crystal & space group & theory & remark & effective mass of electrons [mₑ] \\
\hline
orthorhombic CsAuCdTe$_2$ & Cmme & DFT (r2SCAN) & doubtful & 0.49 \\
orthorhombic KBa$_2$TaO$_5$ & Immm & HLE16 & doubtful & 1.26 \\
cubic MgBe$_3$Se$_4$ & P-43m & hybrid DFT (HSE06) & - & 0.39 \\
RbNaAuSb & Ama2 & DFT (r2SCAN) & doubtful & 0.37 \\